* reaction Ru(C2H4)Cp(CO)2* → RuCp(CO)2* + C2H4* on Ru(10-11): harmonic transition-state theory on r2SCAN+rVV10//rev-vdW-DF2 (remark: the same calculation in rev-vdW-DF2 missed its lab check on barriers; a ligand is bound by another atom than usual; DFT didn't follow the whole path) log10 kf(200 °C) in s⁻¹ 7.5, log10 kf(300 °C) in s⁻¹ 8.4, log10 kf(400 °C) in s⁻¹ 9.0
* decomposition of surface-bound CH3CHCHC to surface-bound CH2CHCHC and hydrogen adatom on Mo(110): harmonic transition-state theory on optB88-vdW//rev-vdW-DF2 (remark: the same calculation in rev-vdW-DF2 missed its lab check on barriers) log10 kf(200 °C) in s⁻¹ 8.2, log10 kf(300 °C) in s⁻¹ 9.0, log10 kf(400 °C) in s⁻¹ 9.6, lg(k_rev/s⁻¹) at 300 °C, site-normalised, unit coverages 3.6